At the DFT-LDA level, a (10-10)-oriented surface of hexagonal KSrSb (P6<sub>3</sub>/mmc) (15.0 Å film) (remark: doubtful: it includes the strain energy of another functional's geometry) shows a specific surface energy of 0.92 J/m². At the r²SCAN level, a (11-20)-oriented surface of hexagonal TaFeGe (P6<sub>3</sub>mc) (8.1 Å film) shows a specific surface energy of 1.90 J/m². At the HSE level, the (11-20) surface of Li2MgZnN2 (R3m) (3.5 Å film) shows a specific surface energy of 1.07 J/m². According to PET-OMat-S (machine-learned potential), a (10-10)-oriented surface of hexagonal Nb<sub>2</sub>NiAl<sub>3</sub> (P6<sub>3</sub>/mmc) (4.4 Å film) has a specific surface energy of 1.91 J/m². At the DFT-LDA level, a (110)-oriented surface of orthorhombic Cu<sub>2</sub>HgGeS<sub>2</sub>Se<sub>2</sub> (Fmm2) (14.0 Å film) (remark: doubtful: it includes the strain energy of another functional's geometry) shows a specific surface energy of 0.75 J/m². At the HSE level, a (010)-oriented surface of monoclinic K<sub>2</sub>HgTe<sub>2</sub> (C2/m) (3.5 Å film) shows a specific surface energy of 0.12 J/m². According to r²SCAN, a (11-20)-oriented surface of trigonal K<sub>2</sub>CuCoH<sub>6</sub> (P-3m1) (8.3 Å film) has a specific surface energy of 0.45 J/m². According to r²SCAN, a (11-20)-oriented surface of rhombohedral HfPd<sub>4</sub>Al<sub>3</sub> (R-3m) (4.4 Å film) has a specific surface energy of 1.41 J/m². According to HSE, a (100)-oriented surface of tetragonal CaRu<sub>2</sub>As<sub>2</sub> (I4/mmm) (8.3 Å film) (remark: doubtful: it includes the strain energy of another functional's geometry) has a specific surface energy of 1.63 J/m². According to N12, the (100) surface of PbSn2Te3 (Immm) (6.7 Å film) (remark: doubtful: it includes the strain energy of another functional's geometry) has a specific surface energy of 0.34 J/m². At the HSEsol level, a (001)-oriented surface of tetragonal CrPd<sub>4</sub> (I4/m) (7.7 Å film) (remark: not the ground state; doubtful: it includes the strain energy of another functional's geometry) shows a specific surface energy of 1.65 J/m². According to PET-MAD-S 1.6 (machine-learned potential), a (0001)-oriented surface of hexagonal Mg<sub>2</sub>PtSn (P6<sub>3</sub>/mmc) (4.2 Å film) has a specific surface energy of 1.01 J/m². According to PET-OMat-S (machine-learned potential), the (100) surface of Ca4Mg (I4/m) (9.6 Å film) has a specific surface energy of 0.49 J/m². At the HSE12s level, the (010) surface of Sc3Rh (Pnma) (4.2 Å film) (remark: doubtful: it includes the strain energy of another functional's geometry) shows a specific surface energy of 1.31 J/m². At the PET-OMAD-S (machine-learned potential) level, a (0001)-oriented surface of rhombohedral Pt<sub>6</sub>Zn<sub>8</sub>Al (R-3) (10.3 Å film) shows a specific surface energy of 1.21 J/m². According to optPBE-vdW, the (110) surface of Mg2Sc2MnS6 (C2/m) (15.7 Å film) (remark: doubtful: it includes the strain energy of another functional's geometry) has a specific surface energy of 0.85 J/m². At the HSE level, a (110)-oriented surface of tetragonal IrRh<sub>2</sub>Pt (P4/mmm) (5.7 Å film) (remark: doubtful: it includes the strain energy of another functional's geometry) shows a specific surface energy of 2.66 J/m². At the MEAM (force field) level, a (0001)-oriented surface of hexagonal Mn (P6<sub>3</sub>/mmc) (4.0 Å film) shows a specific surface energy of 1.32 J/m². According to r²SCAN, the (010) surface of Pb3SnS4 (P21/m) (4.1 Å film) has a specific surface energy of 0.18 J/m². At the SevenNet-l3i5 (machine-learned potential) level, a (110)-oriented surface of orthorhombic Rb<sub>2</sub>Co<sub>2</sub>NiS<sub>4</sub> (Fmmm) (4.9 Å film) shows a specific surface energy of 0.56 J/m². According to HSE12s, a (100)-oriented surface of tetragonal MnNi<sub>2</sub>Zn (I4/mmm) (7.5 Å film) (remark: doubtful: it includes the strain energy of another functional's geometry) has a specific surface energy of 0.89 J/m². According to HSEsol, a (110)-oriented surface of tetragonal ordered Mg<sub>0.8</sub>Zn<sub>0.2</sub>Cu (P4/mmm) (8.7 Å film) (remark: doubtful: it includes the strain energy of another functional's geometry) has a specific surface energy of 1.10 J/m². According to optB88-vdW, the (110) surface of Y5PtAu4 (P4/mmm) (10.0 Å film) (remark: doubtful: it includes the strain energy of another functional's geometry) has a specific surface energy of 1.18 J/m². According to HSE, the (001) surface of Sc2S3 (Fddd) (16.4 Å film) has a specific surface energy of 0.54 J/m².